First-principles data

(11-20) NiSn surface (P6_3/mmc), 13.7 Å slab / LDA (remark: doubtful: it includes the strain energy of another functional's geometry) / γ_surf: 1.52 J m-2
(110) Mg2TaN3 surface (C2/c), 14.9 Å slab / PBEsol / γ_surf: 1.55 J m-2
(010) BaCuSbSe3 surface (P2_1/m), 8.2 Å slab / HISS (remark: doubtful: it includes the strain energy of another functional's geometry) / γ_surf: 0.30 J m-2
(010) RbAgH2Br4 surface (I222), 8.1 Å slab / LDA (remark: doubtful: it includes the strain energy of another functional's geometry) / γ_surf: 0.21 J m-2